Compound	Symmetry	System	Method	Remark	Result	observed
magnetite (iron(II,III) oxide)	Fd-3m	-0.8% isotropic strain within the (001) plane	PBE	doubtful: the average over energy may be far from the value at the Fermi level itself, and can even change the other way	spin polarisation near the Fermi level -68.79 %	-
TaSiC2	P63mc	-	SevenNet-0 (machine-learned potential)	-	volume 12.2 Å³/atom	-
cubic antiperovskite Ba3NAs	-	uniaxial strain ∥ [111]: -0.5%	PBEsol	-	lowest optical phonon at the zone centre (negative if imaginary) -226.4 cm⁻¹	-
MoNbSe4	P-6m2	+1.5% isotropic strain within the (0001) plane	LDA	-	density of states within about 0.2 eV of the Fermi level 0.486 states/eV per atom	-
Li2TaNbO6	C2	-4.5% biaxial strain in the (001) plane	HSE06@PBE	-	calculated band gap 5.29 eV	-
Al2PSb	R3m	-2.4% biaxial strain in the (11-20) plane	PET-OMAD-S (machine-learned potential)	-	volume 23.8 Å³/atom	-
TaTiTe4	P-3m1	-	PBE+D3(BJ)	-	volume 25.1 Å³/atom	-
SnNiCu2	Amm2	-	PW91	-	density of states within about 0.2 eV of the Fermi level 0.433 states/eV per atom	-
chalcopyrite copper gallium diselenide	-	-	PBEsol	doubtful: the gap is so narrow that the bands may be crossed or inverted	calculated band gap 0.14 eV	band gap = 1.66 eV (bulk sample grown by CVD)
SnInCu2Au2	I4mm	-	PBE+D3(BJ)	-	density of states within about 0.2 eV of the Fermi level 0.306 states/eV per atom	-
NbBiC2	P6_3mc	-	r2SCAN	doubtful: it includes the strain energy of another functional's geometry	formation energy 0.72 eV/atom	-
hcp Pd	P63/mmc	-1% biaxial strain in the (10-10) plane	PBEsol	doubtful	mean Fermi velocity 2.475 10⁵ m/s	-
YGdO2	R3m	-1% isotropic strain within the (0001) plane	PBE	-	mean Fermi velocity 1.670 10⁵ m/s; largest spin moment on one atom 6.899 μB; energy relative to the unstrained cell 2.408 meV/atom; mean in-plane stress, positive in tension -2.075 GPa	-
VWO4	Cmmm	-	PBEsol	not the ground state	density 7.931 g/cm³; mean distance to the nearest neighbour 1.940 Å; lattice constant a 6.610 Å; lattice constant b 6.782 Å; lattice constant c 2.791 Å; mean distance from the V site to its 6 nearest neighbours 1.949 Å	-
TiHfSi4	Amm2	uniaxial strain ∥ [100]: +1.5%	PBE	-	density of states within about 0.2 eV of the Fermi level 0.241 states/eV per atom; energy relative to the unstrained cell 2.508 meV/atom; uniaxial stress, positive in tension 3.540 GPa	-
MgSnSe2	P4mm	-	rev-vdW-DF2	-	density 4.581 g/cm³; mean distance to the nearest neighbour 2.686 Å; lattice constant a 5.154 Å; lattice constant c 4.107 Å; mean distance from the Se site to its 4 nearest neighbours 2.770 Å	-